Formula	Space group	System	Functional	Result
palladium silicide	Fm-3m, cubic	-	GGA-PBE	DOS within ~0.2 eV of EF 0.604 states/eV per atom; mean magnitude of the group velocity on the Fermi surface 5.558 10⁵ m/s
Hf4NbN5	I4/mmm, tetragonal	+1.2% biaxial strain in the (100) plane	GGA-PBE	E_strain 4.950 meV/atom; direction-averaged in-plane stress σip (positive for tension) 5.872 GPa